DD-PBE0 on HSE06 geometries gives Ti replacing Hf in baddeleyite-type hafnium oxide (charge -2, spin 1, about C1 symmetry, nucleus: Ti with 7 O at 2.14 to 2.34 Å, part of the defect and with the most spin) (remark: transition-metal guests' couplings missed their lab check; the orbital term is left out, and may be large) an axial ⁴⁷Ti hyperfine coupling b (A∥ = a + 2b) of -2.96 MHz. r2SCAN on HSE06 geometries gives F replacing O in rutile titanium dioxide (charge 0, spin 1/2, about Cs symmetry, nucleus: Ti with 5 O at 1.98 to 2.04 Å and 1 F at 2.08 Å, with the most spin) (remark: hardly checked against measurements for such a metal; the orbital term is left out, and may be large; in a test radical the isotropic part was over 25% off the all-electron value) an axial ⁴⁷Ti hyperfine coupling b (A∥ = a + 2b) of 9.56 MHz. hybrid DFT (HSE06) predicts that Ti replacing Si in 4H-silicon carbide in P6₃mc (4H polytype, charge -1, spin 1/2, on the quasi-cubic site of Si, about C1 symmetry, nucleus: Ti with 4 C at 2.02 to 2.12 Å, part of the defect and with the most spin) (remark: transition-metal guests' couplings missed their lab check; not fully relaxed; sensitive to the k-mesh; the orbital term is left out, and may be large) has an axial ⁴⁷Ti hyperfine coupling b (A∥ = a + 2b) of 13.3 MHz. DD-PBE0 on HSE06 geometries predicts that Ti replacing Zr in m-zirconia (charge +1, spin 1/2, about C1 symmetry, nucleus: Ti with 7 O at 1.86 to 2.29 Å, part of the defect, 2.07 Å from the atom with the most spin) (remark: transition-metal guests' couplings missed their lab check; a lower, rearranged state exists; the orbital term is left out, and may be large) has an axial ⁴⁷Ti hyperfine coupling b (A∥ = a + 2b) of -0.25 MHz.